First-principles data

orthorhombic Ga$_{3}$AlP$_{2}$As$_{2}$ in No. 25, 0.5 GPa; DFT-r2SCAN; maximum first-shell bond length around gallium: 2.433 Å; volumetric change: -0.609 %
BeHg2O3 in Imm2; PBEsol+D3(BJ); volume: 12.6 Å³ per atom
rhombohedral Y$_{2}$SH$_{4}$ in No. 166; DFT-r2SCAN; wavenumber of the lowest-lying optical phonon at the Brillouin zone centre (negative if imaginary): 113.6 1/cm; mean electronic dielectric constant ε$_{∞}$: 6.988; directionally averaged long-wavelength refractive index: 2.643
rhombohedral K$_{2}$PbSeSO$_{8}$ in No. 160; DFT (LDA); volume: 13.6 Å³ per atom
monoclinic BeZnCdTe$_{3}$ in No. 9; DFT-r2SCAN; volume: 28.3 Å³ per atom
tetragonal LaZn$_{2}$HgSi in No. 107; DFT-HSE06; calculated bandgap: 0.00 eV
trigonal HfNb$_{2}$RuN$_{4}$ in No. 156; DFT-r2SCAN; E$_{f}$: -0.83 eV/atom
tetragonal Ag$_{2}$InGaSe$_{4}$ in No. 121; r2SCAN+SOC; volume: 26.4 Å³ per atom
monoclinic CdHgZn$_{2}$S$_{4}$ in No. 8; revTPSS (remark: doubtful: it includes the strain energy of another functional's geometry); E$_{f}$: -0.50 eV/atom
NbVC in P4/nmm; DFT-PBEsol; ρλ perpendicular to the c-axis: 9.287 10⁻¹⁶ Ω m²; out-of-plane (c-axis) ρλ product: 16.46 10⁻¹⁶ Ω m²; Poisson's ratio ν$_{H}$ in the Hill approximation: 0.245; polycrystalline longitudinal sound velocity: 8.006 km s⁻¹; transverse elastic wave velocity in the polycrystal: 4.650 km s⁻¹; θ$_{D}$ from the mean sound velocity: 671.9 K
trigonal Pd$_{2}$PtIn$_{3}$ in No. 164; SevenNet-0 (machine-learned potential); wavenumber of the lowest-lying optical phonon at the Brillouin zone centre (negative if imaginary): 38.99 1/cm
tetragonal LaAg$_{2}$Al$_{2}$ in No. 139; DFT (LDA); wavenumber of the lowest-lying optical phonon at the Brillouin zone centre (negative if imaginary): 54.38 1/cm
rhombohedral Pd$_{3}$Si$_{2}$ in No. 166, ε$_{biax}$ = +2.4% in the (0001) plane; TM; volume: 14.4 Å³ per atom
tetragonal Y$_{2}$TiAlC in No. 123; PET-OMAD-S (machine-learned potential); bulk modulus B: 96 GPa
rhombohedral ZrTi$_{4}$VN$_{6}$ in No. 146; PET-OMat-S (machine-learned potential); C$_{44}$: 73.21 GPa; Poisson's ratio ν$_{H}$ in the Hill approximation: 0.295; polycrystalline longitudinal sound velocity: 8.346 km s⁻¹; transverse elastic wave velocity in the polycrystal: 4.497 km s⁻¹; θ$_{D}$ from the mean sound velocity: 696.6 K
rhombohedral Nb$_{2}$V$_{3}$Fe in No. 166, ε$_{biax}$ = -1.5% in the (0001) plane; SevenNet-l3i5 (machine-learned potential); wavenumber of the lowest-lying optical phonon at the Brillouin zone centre (negative if imaginary): 108.9 1/cm
B19 NbPt; HISS+SOC; average DOS within approximately ±0.2 eV of the Fermi level: 0.636 states/eV per atom; average electron speed at the Fermi level: 4.657 10⁵ m/s
trigonal NaHf$_{2}$N$_{3}$ in No. 164; BLYP; calculated E$_{g}$^dir: 2.680 eV
perovskite potassium zinc fluoride in No. 221; DFT-PBEsol; wavenumber of the lowest-lying optical phonon at the Brillouin zone centre (negative if imaginary): 118.5 1/cm
orthorhombic CuSi in No. 71, 2.5 GPa; DFT-HSE06 (remark: without LO-TO splitting); top zone-centre optical mode: 443 1/cm
orthorhombic Mg$_{2}$Zn$_{2}$STe$_{3}$ in No. 25, +3% [100] uniaxial strain, lateral dimensions fixed; PBEsol+U; calculated E$_{g}$^dir: 1.308 eV
monoclinic Cs$_{2}$Au$_{2}$Te$_{5}$Se in No. 5; PET-OMat-S (machine-learned potential); volume: 39.8 Å³ per atom
Hg4STeSe2 in No. 8; DFT-HSE06 (remark: doubtful: it includes the strain energy of another functional's geometry); excess enthalpy over a mechanical mixture of Cm Hg$_{4}$SSe$_{3}$ and Cm Hg$_{4}$STe$_{3}$: 8.128 meV/atom
cadmium silicon phosphide chalcopyrite, +2.4% uniaxial strain parallel to [110]; DFT-r2SCAN; calculated E$_{g}$^dir: 1.448 eV [observed: unstrained CdSiP2 (I-42d): smallest direct gap 2.65 eV (298 K)]